Computed values

AuGaO2 (P4mm, No. 99)
functional: LDA
mean density of states in a window of roughly ±0.2 eV centred on EF: 0.378 states/eV per atom
mean Fermi velocity ⟨vF⟩: 6.631 10⁵ m/s

CdHf5 (P-62m, No. 189)
functional: r2SCAN
mean density of states in a window of roughly ±0.2 eV centred on EF: 0.676 states/eV per atom

Y2MnAlO6 (R-3, No. 148)
functional: PBEsol
mean density of states in a window of roughly ±0.2 eV centred on EF: 0.390 states/eV per atom
degree of spin polarisation around EF: 100 %
largest local magnetic moment (spin contribution): 3.816 Bohr magnetons

HfTi3N4 (Cmmm, No. 65)
functional: r2SCAN
mean density of states in a window of roughly ±0.2 eV centred on EF: 0.409 states/eV per atom

Ba2FeVO6 (Pmm2, No. 25), (100) in-plane biaxial strain of -3%
functional: PBE
mean density of states in a window of roughly ±0.2 eV centred on EF: 0.254 states/eV per atom
degree of spin polarisation around EF: -29.17 %
largest local magnetic moment (spin contribution): 3.136 Bohr magnetons

LiNiSeTe (R3m), at 12 GPa
functional: PBEsol
mean density of states in a window of roughly ±0.2 eV centred on EF: 0.459 states/eV per atom
mean Fermi velocity ⟨vF⟩: 4.805 10⁵ m/s

TaVC2 (R-3m, No. 166)
functional: PBE
mean density of states in a window of roughly ±0.2 eV centred on EF: 0.406 states/eV per atom
mean Fermi velocity ⟨vF⟩: 4.921 10⁵ m/s

LaScP (I4/mmm, No. 139)
functional: PBEsol
remark: doubtful: the average over energy may be far from the value at the Fermi level itself, and can even change the other way
mean density of states in a window of roughly ±0.2 eV centred on EF: 1.327 states/eV per atom

CdCrO2 (P2_1/m, No. 11)
functional: revPBE
mean density of states in a window of roughly ±0.2 eV centred on EF: 0.312 states/eV per atom
degree of spin polarisation around EF: 58.15 %
largest local magnetic moment (spin contribution): 2.858 Bohr magnetons

CoRu3AgCd3 (P4mm)
functional: WC
mean density of states in a window of roughly ±0.2 eV centred on EF: 1.124 states/eV per atom
degree of spin polarisation around EF: -4.65 %
largest local magnetic moment (spin contribution): 1.513 Bohr magnetons

Pt3Pd5 (Cmm2, No. 35), biaxially strained by +2% in the (001) plane, cell otherwise fixed
functional: PBE
mean density of states in a window of roughly ±0.2 eV centred on EF: 2.043 states/eV per atom

CoP4 (Immm)
functional: PW91
mean density of states in a window of roughly ±0.2 eV centred on EF: 0.462 states/eV per atom

AgIn (P-3m1, No. 164)
functional: PBEsol
remark: doubtful: the k-mesh, or the interpolation on it, may be too coarse
mean density of states in a window of roughly ±0.2 eV centred on EF: 0.295 states/eV per atom
mean Fermi velocity ⟨vF⟩: 9.906 10⁵ m/s

Sn2Si3C4Ge (R3m, No. 160), under an applied pressure of 4.5 GPa
functional: optB88-vdW
mean density of states in a window of roughly ±0.2 eV centred on EF: 0.186 states/eV per atom

Ta2VC3 (I4/mmm), +1.5% biaxial strain in the (001) plane, other dimensions held
functional: r2SCAN
mean density of states in a window of roughly ±0.2 eV centred on EF: 0.409 states/eV per atom
E(ε) − E(0): 12.21 meV atom⁻¹
average in-plane normal stress (+ tensile, − compressive): 11.83 GPa

TaRu2Ag (Fm-3m, No. 225), under an applied pressure of 15 GPa
functional: LDA+SOC
mean density of states in a window of roughly ±0.2 eV centred on EF: 1.191 states/eV per atom
mean Fermi velocity ⟨vF⟩: 3.300 10⁵ m/s

Hf2CuAl3 (Cm, No. 8), (001) in-plane biaxial strain of -1%
functional: PBEsol
mean density of states in a window of roughly ±0.2 eV centred on EF: 0.376 states/eV per atom
E(ε) − E(0): 2.920 meV atom⁻¹
average in-plane normal stress (+ tensile, − compressive): -2.708 GPa

FeCo2Pd (P4/mmm), on the lattice of FeCo2Ni
functional: PBEsol
mean density of states in a window of roughly ±0.2 eV centred on EF: 0.940 states/eV per atom
mean Fermi velocity ⟨vF⟩: 3.241 10⁵ m/s
degree of spin polarisation around EF: -38.08 %
largest local magnetic moment (spin contribution): 2.557 Bohr magnetons
intraband plasma frequency ωp (isotropic average): 6.483 eV
basal-plane Drude plasma energy ħω_p: 6.453 eV

B2 TiCo (Pm-3m, No. 221)
functional: r2SCAN+rVV10
mean density of states in a window of roughly ±0.2 eV centred on EF: 0.614 states/eV per atom
mean Fermi velocity ⟨vF⟩: 4.126 10⁵ m/s
largest local magnetic moment (spin contribution): 1.363 Bohr magnetons

AgGa3 (P63/mmc)
functional: PW91
remark: doubtful
mean density of states in a window of roughly ±0.2 eV centred on EF: 0.347 states/eV per atom

FeCoB2 (P2_1/m, No. 11), (010) in-plane biaxial strain of +1.2%
functional: PBEsol
remark: doubtful: the average over energy may be far from the value at the Fermi level itself, and can even change the other way
mean density of states in a window of roughly ±0.2 eV centred on EF: 0.489 states/eV per atom

Fe2Ge (P63/mmc)
functional: revTPSS
mean density of states in a window of roughly ±0.2 eV centred on EF: 0.882 states/eV per atom
degree of spin polarisation around EF: -39.00 %
largest local magnetic moment (spin contribution): 2.387 Bohr magnetons

TaNb2WB4 (R3m), on the lattice of TaNb2WC4
functional: PBE
mean density of states in a window of roughly ±0.2 eV centred on EF: 0.246 states/eV per atom

Ti2CoCu (P4/mmm, No. 123), -1% strain applied along the [100] axis
functional: PBEsol
mean density of states in a window of roughly ±0.2 eV centred on EF: 1.139 states/eV per atom
mean Fermi velocity ⟨vF⟩: 2.796 10⁵ m/s
E(ε) − E(0): 0.614 meV atom⁻¹
σ_uniaxial (tensile > 0): -1.242 GPa

KWN2F (P4/mmm, No. 123)
functional: PBEsol
mean density of states in a window of roughly ±0.2 eV centred on EF: 0.292 states/eV per atom

Pd4BC (I422, No. 97), using the Ni4BC cell parameters
functional: WC
mean density of states in a window of roughly ±0.2 eV centred on EF: 0.294 states/eV per atom

W2CuAl5 (P4/mmm, No. 123)
functional: PBE
mean density of states in a window of roughly ±0.2 eV centred on EF: 0.117 states/eV per atom

Fe4STe3 (Pmm2)
functional: r2SCAN
mean density of states in a window of roughly ±0.2 eV centred on EF: 0.624 states/eV per atom
degree of spin polarisation around EF: 24.04 %
largest local magnetic moment (spin contribution): 2.572 Bohr magnetons

MoP (P6_3/mmc, No. 194), starting prototype: NiAs
functional: WC
mean density of states in a window of roughly ±0.2 eV centred on EF: 0.433 states/eV per atom
mean Fermi velocity ⟨vF⟩: 5.856 10⁵ m/s
relative energy E_rel vs. the WC-type polymorph: 48.52 meV atom⁻¹

GaInNSb (R3m)
functional: LDA
mean density of states in a window of roughly ±0.2 eV centred on EF: 0.221 states/eV per atom

ZrTaN2 (P-3m1, No. 164)
functional: PBEsol
mean density of states in a window of roughly ±0.2 eV centred on EF: 0.420 states/eV per atom
mean Fermi velocity ⟨vF⟩: 4.990 10⁵ m/s
arithmetic mean of the Voigt and Reuss shear moduli: 196.1 GPa
VRH Young's modulus: 479.9 GPa
c11: 517.4 GPa
c12: 144.8 GPa

Nb2VSi6 (C222)
functional: PBE
mean density of states in a window of roughly ±0.2 eV centred on EF: 0.439 states/eV per atom